Crystal; Space group; Case; Method; Remark; Result
YBiO3; R3c; F-on-O substitution; r2SCAN with HSE06 band edges; further charges may be stable; "transition level above valence band (+1/0) 3.19 eV; transition level below conduction band (+1/0) 1.11 eV"
K2NiF4-type Ca2GeO4; I4/mmm; Li-on-Ca substitution; HSE06; further charges may be stable; "transition level above valence band (+1/-1) 0.68 eV; transition level below conduction band (+1/-1) 4.40 eV"